Computed values

r²SCAN predicts that trirutile-type Al2TeO6 has a density of 5.32 g/cm³, an energy relative to the most stable decomposition products of -128 meV atom⁻¹ and a cohesive energy of 5.32 eV atom⁻¹.

Slack's formula on r2SCAN+U+rVV10's elastic constants predicts that Na2Co5O10 (P-1) has a κL (Slack, 300 K) of 2.8 W m⁻¹ K⁻¹.

r²SCAN predicts that trigonal NaYbAlH2F4 (No. 150) has a volume of 12.8 Å³ per atom.

r2SCAN+U predicts that CuV2O6 (P21/c) has a net spin moment of 0.00 Bohr magnetons per atom.